Ta(NtBu)(NEt2)3 adsorbed on amorphous Al2O3 with 7.2 OH per nm², coverage 0.45 per nm², reacted: TaC16H41N4 (with H2 from the surface, on O); HSE06-D3//r2SCAN+rVV10 (remark: not checked against measurements; one small patch, and a learned potential made the glass; the surface is metastable, as it has a lower form; other products may be lower); reactive adsorption energy from the gas (negative if exothermic) -2.16 eV
freestanding 6-cation-layer (100) slab cleaved from bulk C2/m β-Ga2O3, indexed on a 12.2 × 3.0 × 5.8 Å cell, 2×1 cell, with 1 × (O added as a peroxide) on each face per 35 Å² cell; one-shot HSE06 on r2SCAN+rVV10 orbitals and geometries (remark: not checked against measurements); surface energy (mean of both faces, relative to the crystal and free O2 at 0 K) 1.12 J/m2; energy relative to the bulk β (C2/m) phase and free O2 at 0 K 206.7 meV per cation; energy change from the bare film (per O added as a peroxide, taking up O2, negative if favorable) 1.293 eV; change in ionisation energy from the bare film (from the bulk band edge, mean of both faces) 0.62 eV
the reaction SiH3N(C(CH3)(NCH3))(CH3)* → SiH2N(C(CH3)(NCH3))(CH3)* + H* on Ni-terminated δ-Ni2Si(100) (axes b < a < c); harmonic transition-state theory on rev-vdW-DF2 (remark: this method missed its lab check on barriers; it probably has a faster way to split); log10 of the forward rate constant in s⁻¹ (200 °C) 13.0; log10 of the forward rate constant in s⁻¹ (300 °C) 13.1; log10 of the forward rate constant in s⁻¹ (400 °C) 13.1; log10 of the backward rate constant in s⁻¹ (300 °C, per site at unit coverages) 10.4; log10 of the reaction probability per collision from the gas (300 °C) 0.0
MoI* on Si-precovered Mo(110), 14.3 Si nm⁻², 1.12 nm² cell; rev-vdW-DF2 (remark: the surface itself rearranges; an adsorbed state may be short-lived); net Bader charge on the adsorbate -0.03 e; work function change on adsorption 0.33 eV; highest harmonic wavenumber of the adsorbate 208 cm-1
O-site N complexed with added H near the boundary between amorphous Al2O3 and the (001) face of bixbyite In2O3, 7.2 Å into the bixbyite In2O3 from interface 1; TASK (remark: one site in one model; a metastable level in HSE06; the passivant doesn't stay bonded at the defect; an unsure charge correction; the same calculation in HSE06 missed its lab check); transition level above valence band of bixbyite In2O3 (+4/+3) 0.78 eV
initially unpassivated silver (100) surface with chlorine adsorbed to an areal density of 6.0 atoms/nm², 1.33 nm² cell; r2SCAN+rVV10 (remark: from a provisional projection); mean ICOHP of the intact back bonds to Ag before the modification (surface Ag bonded to 2 Cl of the added atoms) -0.65 eV; mean ICOHP of the intact back bonds to Ag after the modification (surface Ag bonded to 2 Cl of the added atoms) -0.58 eV
glassy InGaZnO4, O atom (bonded to 2 In and 1 Ga; 3.80 Å from the defect) at an O vacancy holding two H (charge +2; as one H on metal and a hydroxyl; the missing O was bonded to 3 In; nearest metals In at 2.0 Å, In at 2.1 Å, In at 2.3 Å, Zn at 3.1 Å and In at 3.2 Å); LAK on r2SCAN geometries (remark: such values missed their lab check; a learned potential made the glass); quadrupole coupling C_Q of ¹⁷O 4.83 MHz
CH2CCHCC* → CHCCHCC* + H* on Al/Ni-terminated NiAl(110); rev-vdW-DF2; C-H distance in the transition state (breaking bond) 1.80 Å; magnitude of the transition state's imaginary frequency (rigid slab) 686 cm-1; net Bader charge on the adsorbate in the transition state -2.59 e; zero-point correction to the forward barrier -0.18 eV